We ran DFT-LDA on rhombohedral Co3Ge4Ni (R3, #146) (+0.8% isotropic strain within the (0001) plane) and found that its elastic strain energy is 1.541 meV atom⁻¹ and its direction-averaged in-plane stress σip (positive for tension) is 2.514 GPa.
When Mo6SnS8 (R-3) (-0.8% uniaxial strain along [0001]) is calculated with GGA-PBEsol, the elastic strain energy is 0.692 meV atom⁻¹ and the tension-positive uniaxial stress is -1.467 GPa.
We ran PET-OMat-S (machine-learned potential) on trigonal AlGa5N6 (P31m, #157) (ε_[11-20] = +1%, uniaxial) and found that its elastic strain energy is 1.139 meV atom⁻¹ and its tension-positive uniaxial stress is 3.077 GPa.
We ran MEAM (force field) on cubic AlN (F-43m, #216) (+2.25% isotropic strain within the (111) plane) and found that its elastic strain energy is 11.72 meV atom⁻¹ and its direction-averaged in-plane stress σip (positive for tension) is 7.762 GPa.
We ran MACE-MPA-0 (machine-learned potential) on LiH (Fm-3m) (-1.5% uniaxial strain along [110]) and found that its elastic strain energy is 0.575 meV atom⁻¹ and its tension-positive uniaxial stress is -1.581 GPa.
We ran PET-OMAD-S (machine-learned potential) on tetragonal Cu2NiZn (P4/mmm, #123) (ε_[001] = -3%, uniaxial) and found that its elastic strain energy is 3.503 meV atom⁻¹ and its tension-positive uniaxial stress is -3.102 GPa.
When trigonal GeSi4Sn (P3m1, #156) (ε_[1-100] = +0.75%, uniaxial) is calculated with MACE-MPA-0 (machine-learned potential), the elastic strain energy is 0.380 meV atom⁻¹ and the tension-positive uniaxial stress is 0.702 GPa.
We ran GGA-PBE on trigonal ordered Mg0.25Zn0.75O (P3m1, #156) ((0001)-plane biaxial strain: +2.4%, cell clamped out of plane) and found that its elastic strain energy is 11.90 meV atom⁻¹ and its direction-averaged in-plane stress σip (positive for tension) is 6.331 GPa.